Computed values

Compound; Space group; Functional; Remark; Mixing enthalpy with respect to Cmmm TaRu and Cmmm NbRu [meV atom⁻¹]
ordered Ta0.25Nb0.75Ru; Imm2; SCAN; doubtful: it includes the strain energy of another functional's geometry; 0.312